Simulation summary

With SevenNet-l3i5 (machine-learned potential), we obtain for PtAuSi2 (P21/m) a formation energy of -0.31 eV per atom.